Simulation summary

formula	functional	energy of mixing from GaP and GaAs in the F-43m structure [meV/atom]
CuAu-ordered GaAs0.5P0.5	r2SCAN+D3(BJ)	6.932